Q: What does DFT-PBEsol give for a 2D slab of MoW2Te2SSe3 (isotropic in-plane strain of +1.5%)?
A: The mean electron mass is 0.39 m_e.

Task: estimate the PBEsol+D3(BJ) result for InGaSe2 (P3m1) (+0.75% biaxial strain in the (0001) plane) (remark: doubtful: the gap is so narrow that the bands may be inverted).
Answer: mean electron mass 0.07 m_e

Q: What does MS2 give for orthorhombic GeTeO4 (No. 65) (at p = 15 GPa) (remark: doubtful: the gap is so narrow that the bands may be inverted)?
A: The mean electron mass is 0.77 m_e.

Task: estimate the PBE+D3(BJ) result for tetragonal RbCsGe2Br6 (No. 123).
Answer: mean electron mass 0.14 m_e

Task: estimate the GLLB-SC result for trigonal Al3PAs2 (No. 156) (+1.5% [11-20]/[0001] shear strain) (remark: doubtful).
Answer: mean electron mass 0.34 m_e

Q: What does DFT (LDA) give for rhombohedral lanthanum aluminate (+3% equibiaxial strain in (0001), other strain components zero)?
A: The mean electron mass is 1.08 m_e.

Task: estimate the DFT-PBEsol result for Pb2HfZrO6 (P4/mmm) (remark: doubtful).
Answer: mean electron mass 0.26 m_e

Q: What does DFT-PBE give for orthorhombic AlGa5As6 (No. 21) (biaxial ε∥ = -1%, (001) plane)?
A: The mean electron mass is 0.03 m_e.

Task: estimate the AM05 result for trigonal ZnMgO2 (No. 156) (biaxial ε∥ = -2.4%, (0001) plane).
Answer: mean electron mass 0.27 m_e

Task: estimate the PW91 result for monoclinic AlGa2As3 (No. 8) (-1.5% strain along the [100] axis, no transverse cell relaxation).
Answer: mean electron mass 0.04 m_e

Q: What does WC give for trigonal Al2Ga6P7As (No. 156) (biaxial ε∥ = +0.75%, (0001) plane)?
A: The mean electron mass is 0.18 m_e.

Task: estimate the GLLB-SC result for monoclinic ZnCdMg4As4 (No. 6) (biaxial ε∥ = -1.5%, (100) plane).
Answer: mean electron mass 0.10 m_e

Q: What does DFT (LDA) give for Ge4SeS3 (Pm)?
A: The mean electron mass is 0.25 m_e.

Task: estimate the DFT-PBEsol result for trigonal YGa5N6 (No. 156).
Answer: mean electron mass 0.16 m_e

Q: What does PBE+D3(BJ) give for Janus SnSSe?
A: The mean electron mass is 0.31 m_e.

Task: estimate the DFT-PBE result for beta-NaFeO2-type zinc germanium nitride (biaxial ε∥ = -2%, (001) plane).
Answer: mean electron mass 0.18 m_e

Task: estimate the optB88-vdW result for orthorhombic BiAuF4 (No. 65).
Answer: mean electron mass 0.68 m_e

Q: What does DFT-PBE give for orthorhombic SiGe (No. 25) (remark: doubtful)?
A: The mean electron mass is 0.11 m_e.

Q: What does DFT (LDA) give for trigonal GaBP2 (No. 156) (remark: doubtful: the gap is so narrow that the bands may be inverted)?
A: The mean electron mass is 0.32 m_e.

Q: What does DFT-PBEsol give for rhombohedral NiPt3Ti4Ge4 (No. 160) (+3% equibiaxial strain in (0001), other strain components zero) (remark: doubtful)?
A: The mean electron mass is 2.46 m_e.

Task: estimate the DFT-PBEsol result for In2GaAlO6 (R3).
Answer: mean electron mass 0.21 m_e

Q: What does DFT-PBEsol give for tetragonal HfAl2CaO6 (No. 121)?
A: The mean electron mass is 1.04 m_e.

Task: estimate the PW91 result for CdMnTe2 (P3m1) (remark: not the ground state; doubtful: the gap is so narrow that the bands may be inverted).
Answer: mean electron mass 1.25 m_e

Q: What does DFT-PBE give for monoclinic ZnCd6STe6 (No. 8)?
A: The mean electron mass is 0.07 m_e.